With GGA-PBE, we obtain for OsFe3B4 [Pm] a unit-cell edge length a of 4.101 angstrom, a lattice parameter b of 2.957 angstrom, a cell length c of 5.671 angstrom, a mass per unit volume of 9.684 g/cm3, an average nearest-neighbour interatomic distance of 1.976 angstrom and a cell angle beta (conventional cell) of 90.05 °.
Experimentally, CaCl2 (Pnnm) has a band gap of 10.5 eV (single crystal, XPS and quantum yield). With HSE06+D3(BJ), we obtain for CaCl2 [Fm-3m] a calculated smallest valence-to-conduction band gap at the same k-point of 6.278 eV.
With GGA-PBEsol, we obtain for Al3NPAs [P3m1] (-2.4% biaxial strain in the (0001) plane, other dimensions held) an energy difference ΔE with respect to the unstrained lattice of 13.06 meV per atom and an average of the two in-plane principal stresses (tension taken as positive) of -5.161 GPa.
Calculations on Cd₂SeTe [Cm] with HSE06@PBE yield a calculated band gap Eg of 1.1 eV.
Calculations on Cd₆Mg₂S₃Se₅ [Cm] (+2% biaxial strain in the (001) plane) with GGA-PBE yield a mh* (harmonic average over directions) of 0.341 m_0, an energy difference ΔE with respect to the unstrained lattice of 4.153 meV per atom and an average of the two in-plane principal stresses (tension taken as positive) of 1.295 GPa.
Calculations on Al₂O₆SrZr [R32] with GGA-PBE yield a CBM effective mass of 1.89 m_0.
As measured, unstrained OZn (P63mc) has a band gap of 3.34 eV. With GW (G₀W₀@PBE), we obtain for zincite (OZn) (+2% uniaxial strain along [0001]) a calculated band gap Eg of 1.8 eV.
With Stillinger-Weber (force field), we obtain for wurtzite CdS (-0.8% biaxial strain in the (0001) plane) a lowest optical-branch frequency at the BZ center (negative for an imaginary mode) of 96.80 cm^-1.
Calculations on a 2D sheet of MoS₂ (+0.8% biaxial strain in its plane) with GGA-PBEsol yield an electron affinity χ of 4.3 eV.
With PBE+D3(BJ), we obtain for NbPBr [P-6m2] an enthalpy of formation of -0.4 eV/atom.
Calculations on Cl₆CsLiPb₂ [P4/mmm] with GGA-PBE yield a unit-cell edge length a of 5.689 angstrom, a cell length c of 11.41 angstrom, a mass per unit volume of 3.448 g/cm3, an average nearest-neighbour interatomic distance of 3.057 angstrom, a shortest bond length from Pb to its first coordination sphere of 2.789 angstrom and a d_max from Pb to its first coordination shell of 2.916 angstrom.
Calculations on PbSnZn₂ [Pm] (-1% biaxial strain in the (001) plane) with GGA-PBE yield a DOS near EF (about ±0.2 eV) of 0.402 states/eV per atom, a ⟨vF⟩ of 11.17 10⁵ m/s, an energy difference ΔE with respect to the unstrained lattice of 1.245 meV per atom and an average of the two in-plane principal stresses (tension taken as positive) of -0.816 GPa.
Calculations on Al₂LaO₆Y [Imm2] (+1% biaxial strain in the (001) plane) with HSE06@PBE yield a calculated band gap Eg of 6.1 eV.
Calculations on GaSbSeTe2 [C2/m] with PBE+D3(BJ) yield a DOS near EF (about ±0.2 eV) of 0.345 states/eV per atom.
With GGA-PBE, we obtain for GeHfNiSi [Pmn2₁] (remark: doubtful: it includes the strain energy of another functional's geometry) an enthalpy of formation of -0.4 eV/atom.
With GGA-PBEsol, we obtain for Ag2Cu3NiSn2 [Amm2] a DOS near EF (about ±0.2 eV) of 0.396 states/eV per atom.
Calculations on CuPd₃ [Cmmm] with PET-OMat-S (machine-learned potential) yield an arithmetic mean of the Voigt and Reuss shear moduli of 47.45 GPa, a Young's modulus (Voigt–Reuss–Hill average) of 129.6 GPa, an isotropic Poisson ratio (VRH) of 0.366, a polycrystalline longitudinal elastic wave velocity vl of 4.527 km s⁻¹, a polycrystalline shear wave velocity of 2.083 km s⁻¹ and an elastic Debye temperature θD of 286.4 K.
Calculations on AlBNSb [Cm] (-1.5% uniaxial strain along [010]) with SevenNet-0 (machine-learned potential) yield a volume per atom of 16 A^3/atom.
With GGA-PBEsol, we obtain for Ge₃Si₃Sn₂ [P3m1] (at 2 GPa) a unit-cell edge length a of 4.046 angstrom, a cell length c of 13.36 angstrom, a mass per unit volume of 4.729 g/cm3, an average nearest-neighbour interatomic distance of 2.455 angstrom, a shortest bond length from Si to its first coordination sphere of 2.391 angstrom and a d_max from Si to its first coordination shell of 2.583 angstrom.
Calculations on Hf₃O₈Ti [Amm2] (on the lattice of Hf3ZrO8) with HSEsol yield a calculated smallest valence-to-conduction band gap at the same k-point of 4.262 eV.
Calculations on Al4PAs3 [Cm] with GGA-PBEsol yield a volume per atom of 22 A^3/atom.
Calculations on AlAuBr₂Cl₂ [Cm] with PBE+D3(BJ) (remark: doubtful) yield a mh* (harmonic average over directions) of 0.584 m_0.
Calculations on CdGeH₂O₄ [Pm] (+1% biaxial strain in the (001) plane) with GGA-PBEsol yield a mh* (harmonic average over directions) of 1.511 m_0.
Calculations on MgCo7O8 [P3m1] with GGA-PBE (remark: not the ground state) yield an enthalpy of formation of -0.9 eV/atom.